First-principles data

ωB97M-V//ωB97X-D3(BJ) run on the gas-phase protolysis GaH(C2H5)2 + H2 → GaH2(C2H5) + C2H6 finished: transmission coefficient κ (Eckart tunneling, highest TS, 100 °C) = 6.5, transmission coefficient κ (Eckart tunneling, highest TS, 200 °C) = 2.7, transmission coefficient κ (Eckart tunneling, highest TS, 300 °C) = 1.9, transmission coefficient κ (Eckart tunneling, highest TS, 400 °C) = 1.6
ωB97M-V//ωB97X-D3(BJ) run on protolysis WO₂Cl₂ + CH₃CH(CH₃)OH → WO₂(CH₃CH(CH₃)O)Cl + HCl (gas phase) finished: transmission coefficient κ (Eckart tunneling, highest TS, 100 °C) = 1.4, transmission coefficient κ (Eckart tunneling, highest TS, 200 °C) = 1.2, transmission coefficient κ (Eckart tunneling, highest TS, 300 °C) = 1.2, transmission coefficient κ (Eckart tunneling, highest TS, 400 °C) = 1.1